DFT results

1. Mo$_{3}$Rh$_{6}$Pt (P2$_{1}$/m): DFT-r2SCAN formation energy per atom -0.23 eV atom⁻¹
2. LiBa$_{2}$NpO$_{6}$ (C2/m): DFT-r2SCAN formation energy per atom -2.94 eV atom⁻¹
3. C$_{12}$H$_{17}$FN$_{2}$O$_{3}$ (P$\bar{1}$): r²SCAN+rVV10 formation energy per atom -0.34 eV atom⁻¹
4. La2AgAl2 (C2/m): DFT-r2SCAN formation energy per atom -0.40 eV atom⁻¹
5. VW$_{6}$Cr (Cmmm): DFT-r2SCAN formation energy per atom 0.02 eV atom⁻¹
6. AgP$_{10}$ (P$\bar{1}$): r²SCAN+rVV10 formation energy per atom -0.01 eV atom⁻¹
7. La$_{2}$Au$_{5}$Ge$_{3}$ (Ibam): DFT-r2SCAN formation energy per atom -0.64 eV atom⁻¹
8. Nb2Pd2Pt (Immm): DFT-r2SCAN formation energy per atom -0.52 eV atom⁻¹
9. Y5Tl4In (P4/mmm): DFT-r2SCAN formation energy per atom -0.49 eV atom⁻¹
10. Hg$_{3}$Al$_{2}$Se$_{6}$ (R3): r²SCAN+rVV10 formation energy per atom -0.56 eV atom⁻¹
11. Sc$_{3}$CoGa$_{3}$Ge$_{2}$ (P$\bar{6}$2m): DFT-r2SCAN formation energy per atom -0.70 eV atom⁻¹
12. KMo$_{2}$S$_{4}$ (P2): DFT-r2SCAN formation energy per atom -1.07 eV atom⁻¹
13. ZrV (P4/nmm): DFT-r2SCAN formation energy per atom 0.07 eV atom⁻¹
14. Sc$_{8}$AuGa$_{2}$ (C2/m): DFT-r2SCAN formation energy per atom -0.40 eV atom⁻¹
15. Sr$_{5}$As$_{4}$ (Cmce): r²SCAN+rVV10 formation energy per atom -1.36 eV atom⁻¹
16. Ti$_{5}$AlPb$_{2}$ (I4/mcm): DFT-r2SCAN formation energy per atom -0.24 eV atom⁻¹
17. Ti$_{3}$WZn$_{2}$ (P4/mmm): DFT-r2SCAN formation energy per atom -0.17 eV atom⁻¹
18. La$_{6}$Al$_{2}$CO (Fm$\bar{3}$m): DFT-r2SCAN formation energy per atom -0.91 eV atom⁻¹
19. Nb$_{3}$Mn$_{4}$Al (P4/mmm): DFT-r2SCAN formation energy per atom -0.04 eV atom⁻¹
20. Ba$_{3}$ScNb$_{2}$O$_{9}$ (P$\bar{3}$m1): DFT-r2SCAN formation energy per atom -3.31 eV atom⁻¹
21. SrCaCoN$_{2}$ (C2/m): DFT-r2SCAN formation energy per atom -0.71 eV atom⁻¹
22. LaGa$_{4}$ (I4/mmm): DFT-r2SCAN formation energy per atom -0.56 eV atom⁻¹
23. Mg$_{2}$Ni$_{7}$Al$_{12}$ (P$\bar{6}$): DFT-r2SCAN formation energy per atom -0.42 eV atom⁻¹
24. Li$_{2}$MnCrSe$_{4}$ (P2/m): DFT-r2SCAN formation energy per atom -1.05 eV atom⁻¹